Computed values

Formula & System & Theory & Remark & Result \\
\hline
hydroxylated wurtzite ZnO(10-10), with 3.0 terminal OH, 3.0 bridging OH and 3.0 H2O per nm² & etch step *Zn + *OH + HF(g) → *Zn-F + H2O(g) (HF turning OH into H2O), lateral cell size: 1.34 nm² & r2SCAN+rVV10 & - & position of the slab's highest filled level prior to reaction, with the vacuum level set to zero -5.85 eV; position of the slab's lowest empty level prior to reaction, with the vacuum level set to zero -4.07 eV; μ⊥(TS) − μ⊥(initial surface) per cell, positive toward the vacuum -0.17 e Å \\
hydroxylated α-Al₂O₃(0001) (15.3 bridging OH nm⁻²) & reaction O-SiH2(NEt2)* + H2O → O-SiH2(OH)* + HNEt2 (co-reactant's ligand exchange; following O-H* + SiH2(NEt2)2 → O-SiH2(NEt2)* + HNEt2; the grafted Si is bonded to one O of the surface), computational cell spanning 1.37 nm^2 & r2SCAN+rVV10 & - & ε_HOMO of the product slab relative to the vacuum level after removal of any volatile product -6.06 eV; lowest unoccupied eigenvalue of the final-state slab (E_vac = 0, any gas-phase product removed) -0.82 eV; Δμ⊥ per cell after the step vs. the surface before it (positive outward, any gas product removed) -0.33 e Å \\
Si(100)-(2×1), with one H on each dimer atom & reaction Si-H* + Ge(OEt)4 → Si-Ge(OEt)3* + EtOH (ligand exchange on a hydrogen-ended surface), 1.18 nm² cell & r2SCAN+rVV10 & its k-points omit Γ, so the gap may be too wide & ε_HOMO of the starting slab relative to the vacuum level -5.26 eV; slab ε_LUMO referenced to the vacuum level (before reaction) -3.56 eV; ε_HOMO of the product slab relative to the vacuum level after removal of any volatile product -5.10 eV; lowest unoccupied eigenvalue of the final-state slab (E_vac = 0, any gas-phase product removed) -3.40 eV \\
chlorine-passivated Ge(100)-2×1 surface with one chlorine atom on each dimer atom & etch step (*Ge)2GeCl2 + H2O(g) → (*Ge)GeCl2(OH) + *GeH (H2O breaking the Ge-Ge back bond; once the site has reacted with 1 Cl2), lateral cell size: 1.28 nm² & r2SCAN+rVV10 & includes the strain of a crowded layer; its k-points omit Γ, so the gap may be too wide & position of the slab's highest filled level prior to reaction, with the vacuum level set to zero -6.42 eV; position of the slab's lowest empty level prior to reaction, with the vacuum level set to zero -5.13 eV \\